Simulation summary

formula & space group & case & theory & remark & result \\
\hline
rhombohedral HfTi2Cr2N5 & R-3m & - & HSEsol & not the ground state & largest spin moment on one atom 2.284 μB \\
monoclinic CuP2MoSe6 & C2 & - & hybrid DFT (HSE06) & - & largest spin moment on one atom 2.421 μB \\
monoclinic CoCrRhSe4 & Cm & spins parallel & MS-B86bl & - & largest spin moment on one atom 2.761 μB \\
monoclinic GdInCl6 & C2/c & - & rev-vdW-DF2+SOC & - & largest spin moment on one atom 6.725 μB; largest orbital moment on one atom, in size 0.027 μB \\